DFT results

According to r2SCAN+U, MnFe2O3 (P-4m2) has a volume per atom of 12.5 A^3/atom.
At the DFT-r2SCAN level, KCoO2 (Pna21) shows a ρ of 3.57 g/cc, a decomposition energy (negative if stable) of 32 meV atom⁻¹ and a cohesive energy per atom of 4.26 eV per atom. Experiment gives KCoO2 (tetragonal, P4/nmm) a density of 3.65 g/cm³ (powder, directly measured, not X-ray density).
According to r2SCAN+U, CoF3 (P21/c) has a ρ of 3.90 g/cc. In the lab, CoF3 (R-3c) shows a density of 3.89 g/cm³ (293 K).
At the DFT-r2SCAN level, LuCuAu (Imm2) shows a ρ of 12.93 g/cc, a decomposition energy (negative if stable) of 66 meV atom⁻¹, a cohesive energy per atom of 4.46 eV per atom and a D(E_F) of 0.48 per eV per atom.
At the r2SCAN+U level, TlBiFe2O5 (P4/mmm) shows a net spin moment of 0.00 μ_B/atom.
According to r2SCAN, of the electrons alone, SbTeI (P3m1) has a refraction index of 3.589 and a birefringence of 0.970.
At the DFT-r2SCAN level, Ag5Fe3Ga2S10 (Pm) shows a theoretical band gap of 0.69 eV.
At the DFT-PBE level, CsCuMn2S3 (Fmmm) shows a net spin moment of 0.00 μ_B/atom.